At the PBEsol+DMFT level, FeGa4Al (space group I4/mcm, #140) (uniaxial strain ∥ [110]: +2%) shows a long-time d-shell moment in the paramagnet (maximum over sites) of 0.507 μB, a largest unscreened (instantaneous) d-shell local moment of 1.729 μB and a quasiparticle mass renormalization of 1.422.
At the PBEsol+DMFT level, Mo3AgO8 (space group C2/m, #12) shows a long-time d-shell moment in the paramagnet (maximum over sites) of 0.776 μB, a largest unscreened (instantaneous) d-shell local moment of 1.799 μB and a quasiparticle mass renormalization of 1.675.
At the PBEsol+DMFT level, Zr4MoCN4 (space group Imm2, #44) shows a long-time d-shell moment in the paramagnet (maximum over sites) of 0.216 μB, a largest unscreened (instantaneous) d-shell local moment of 1.720 μB and a quasiparticle mass renormalization of 1.101.
According to PBEsol+DMFT, Fe7InN2 (space group Fm-3m, #225) (+1.5% biaxial strain parallel to (001), zero out-of-plane strain) has a long-time d-shell moment in the paramagnet (maximum over sites) of 2.744 μB and a largest unscreened (instantaneous) d-shell local moment of 2.904 μB.
According to PBEsol+DMFT, Mn2CoInN (space group P4/mmm, #123) has a long-time d-shell moment in the paramagnet (maximum over sites) of 2.157 μB and a largest unscreened (instantaneous) d-shell local moment of 2.750 μB.
According to PBEsol+DMFT, HfNb2AlC2 (space group P63/mmc) has a long-time d-shell moment in the paramagnet (maximum over sites) of 0.024 μB, a largest unscreened (instantaneous) d-shell local moment of 1.687 μB and a quasiparticle mass renormalization of 1.064.
At the PBEsol+DMFT level, VS2H (space group R3m, #160) (with the lattice vectors of TaS2H) shows a long-time d-shell moment in the paramagnet (maximum over sites) of 0.086 μB and a largest unscreened (instantaneous) d-shell local moment of 1.747 μB.
At the PBEsol+DMFT level, FeSbP (space group Pmn21, #31) shows a long-time d-shell moment in the paramagnet (maximum over sites) of 0.386 μB, a largest unscreened (instantaneous) d-shell local moment of 1.675 μB and a quasiparticle mass renormalization of 1.574.
According to PBEsol+DMFT, Mn2Co3Sn (space group P-3m1, #164) has a long-time d-shell moment in the paramagnet (maximum over sites) of 3.502 μB and a largest unscreened (instantaneous) d-shell local moment of 3.666 μB.
According to PBEsol+DMFT, PtMoO4 (space group P2/c, #13) (with the lattice vectors of NiMoO4) has a long-time d-shell moment in the paramagnet (maximum over sites) of 0.164 μB, a largest unscreened (instantaneous) d-shell local moment of 1.631 μB and a quasiparticle mass renormalization of 1.148.
According to PBEsol+DMFT, VScO3 (space group P63/mmc, #194) has a long-time d-shell moment in the paramagnet (maximum over sites) of 1.985 μB and a largest unscreened (instantaneous) d-shell local moment of 2.145 μB.
According to PBEsol+DMFT, C40 CrSi2 (space group P6222, #180) (uniaxial strain ∥ [11-20]: -2%) has a long-time d-shell moment in the paramagnet (maximum over sites) of 0.044 μB and a largest unscreened (instantaneous) d-shell local moment of 1.795 μB.
According to PBEsol+DMFT, FePSe (space group P21/c, #14) (uniaxial strain ∥ [001]: -0.75%) has a long-time d-shell moment in the paramagnet (maximum over sites) of 0.005 μB and a largest unscreened (instantaneous) d-shell local moment of 1.592 μB.
According to PBEsol+DMFT, ScFe2AlO6 (space group P4/mmm) has a long-time d-shell moment in the paramagnet (maximum over sites) of 3.774 μB and a largest unscreened (instantaneous) d-shell local moment of 3.939 μB.
According to PBEsol+DMFT, Ru4CoAu4 (space group I4/mmm, #139) (biaxial ε_∥ = -2.4%, (100) plane) has a long-time d-shell moment in the paramagnet (maximum over sites) of 1.501 μB, a largest unscreened (instantaneous) d-shell local moment of 1.832 μB and a quasiparticle mass renormalization of 2.050.
According to PBEsol+DMFT, In2CoAu3Sn3 (space group P3m1, #156) (remark: not the ground state) has a long-time d-shell moment in the paramagnet (maximum over sites) of 1.786 μB and a largest unscreened (instantaneous) d-shell local moment of 1.911 μB.
According to PBEsol+DMFT, MoSnS2Te2 (space group P-3m1, #164) (with the lattice vectors of ZrSnS2Te2) has a long-time d-shell moment in the paramagnet (maximum over sites) of 2.189 μB and a largest unscreened (instantaneous) d-shell local moment of 2.643 μB.
At the PBEsol+DMFT level, TiNb2Ru4Al (space group R-3m) shows a long-time d-shell moment in the paramagnet (maximum over sites) of 0.087 μB, a largest unscreened (instantaneous) d-shell local moment of 1.697 μB and a quasiparticle mass renormalization of 1.143.
At the PBEsol+DMFT level, TiCr2AlC2 (space group P63/mmc, #194) (+3.38% [11-20]/[0001] shear strain) shows a long-time d-shell moment in the paramagnet (maximum over sites) of 0.564 μB, a largest unscreened (instantaneous) d-shell local moment of 1.983 μB and a quasiparticle mass renormalization of 1.534.
At the PBEsol+DMFT level, MnCo3Pt2Ni2 (space group P-4m2, #115) (external pressure of 4 GPa) shows a long-time d-shell moment in the paramagnet (maximum over sites) of 3.425 μB and a largest unscreened (instantaneous) d-shell local moment of 3.623 μB.
According to PBEsol+DMFT, Fe4Pd3Pt2 (space group Imm2) has a long-time d-shell moment in the paramagnet (maximum over sites) of 2.782 μB and a largest unscreened (instantaneous) d-shell local moment of 2.938 μB.
At the PBEsol+DMFT level, Mg2Fe3Al (space group R-3m, #166) shows a long-time d-shell moment in the paramagnet (maximum over sites) of 1.462 μB, a largest unscreened (instantaneous) d-shell local moment of 2.155 μB and a quasiparticle mass renormalization of 3.575.
According to PBEsol+DMFT, V2PdAuS4 (space group P-3m1) has a long-time d-shell moment in the paramagnet (maximum over sites) of 0.223 μB, a largest unscreened (instantaneous) d-shell local moment of 1.815 μB and a quasiparticle mass renormalization of 1.327.
At the PBEsol+DMFT level, La2IrRu2Ni (space group C2/m, #12) shows a long-time d-shell moment in the paramagnet (maximum over sites) of 0.160 μB, a largest unscreened (instantaneous) d-shell local moment of 1.560 μB and a quasiparticle mass renormalization of 1.207.